Task: estimate the r2SCAN+rVV10 result for P3121 Te(10-10) on C2/m SrBi2O4(100).
Answer: work of separation 0.34 J/m², shortest distance across 3.33 Å and interface dipole 0.42 eV

Task: estimate the r2SCAN+rVV10 result for P21/c Ag2SiS3(001) covered by P42/mnm IrO2(110) (remark: this method failed a lab check: work of separation).
Answer: work of separation 0.90 J/m²

Q: What does r2SCAN+rVV10 give for Fm-3m NiSi2(111) on P21/c LaVO4(001) (remark: this method failed a lab check: work of separation)?
A: The work of separation is 1.09 J/m².

Q: What does r2SCAN+rVV10 give for a TiN(001)/HfO2(001) (baddeleyite structure) stack (remark: this method failed a lab check: a work of adhesion's change between two substrates)?
A: The work of separation is 1.07 J/m², the work of adhesion (at most twice the metal's surface energy) is 1.07 J/m² and the contact angle is 113 degrees.

Task: estimate the r2SCAN+rVV10 result for Fm-3m MnSe(100) covered by R-3m Bi(0001) (remark: this method failed a lab check: work of separation).
Answer: work of separation 0.44 J/m²

Task: estimate the r2SCAN+rVV10 result for P-4m2 AlInP2(112) [zincblende (110)] on R3m MoS2(0001).
Answer: work of separation 0.27 J/m², shortest distance across 3.26 Å and interface dipole -0.05 eV

Q: What does r2SCAN+rVV10 give for R-3 Y6WO12(11-20) on Fm-3m K2O(111)?
A: The work of separation is 1.18 J/m², the shortest distance across is 2.13 Å and the interface dipole is 0.51 eV.

Q: What does r2SCAN+rVV10 give for P63/mmc V2AlC(0001) covered by P42/mnm IrO2(100)?
A: The work of separation is 5.69 J/m², the shortest distance across is 1.85 Å and the contact potential is 1.21 eV.

Task: estimate the r2SCAN+rVV10 result for Pm-3m Sr3SnO(100) covered by P4/mbm Hf3Si2(100).
Answer: work of separation 2.15 J/m², shortest distance across 2.99 Å and contact potential 0.03 eV

Q: What does r2SCAN+rVV10 give for Pm-3m SrZrO3(100) covered by Pnnm FeAs2(101)?
A: The work of separation is 1.15 J/m², the shortest distance across is 1.93 Å and the interface dipole is 1.84 eV.

Task: estimate the r2SCAN+rVV10 result for Fm-3m ZrO2(111) covered by Pm-3m LiTl(111) (remark: this method failed a lab check: work of separation).
Answer: work of separation 0.66 J/m²

Q: What does r2SCAN+rVV10 give for a Pt(111)/TeO2(101) (paratellurite structure) stack (remark: this method failed a lab check: a work of adhesion's change between two substrates)?
A: The work of separation is 0.92 J/m², the work of adhesion (at most twice the metal's surface energy) is 0.92 J/m² and the contact angle is 124 degrees.